| formula | symmetry | functional | absorption of a small sphere in water (400 to 700 nm) [μm²/μm³] | absorption of a small sphere in water (700 to 1350 nm) [μm²/μm³] |
|---|---|---|---|---|
| Bi2Pd8Sc | No. 71 | DFT-r2SCAN | 16 | 4.7 |
| Ta4GeB2As | No. 187 | DFT-r2SCAN | 13 | 4.4 |
| Ga3Ag5 | No. 115 | DFT-r2SCAN | 12 | 2.2 |
| Pd2NiTe4 | No. 12 | DFT-r2SCAN | 22 | 3.4 |
| Ti2Ta2Mo | C2/m | DFT-r2SCAN | 13 | 4.5 |
| RhSc2 | No. 227 | DFT-r2SCAN | 14 | 4.9 |
| Al4Sr | No. 139 | DFT-r2SCAN | 8.6 | 4.6 |
| ZnAu3Sr2Sb4 | No. 115 | r2SCAN+rVV10 | 15 | 6.9 |
| AlZn3Hf2 | No. 69 | DFT-r2SCAN | 15 | 6.0 |
| CuPaGe | No. 187 | DFT-r2SCAN | 16 | 4.8 |
| RhRuSc6 | No. 139 | DFT-r2SCAN | 18 | 7.5 |
| YMgAgCd | F-43m | DFT-r2SCAN | 21 | 6.2 |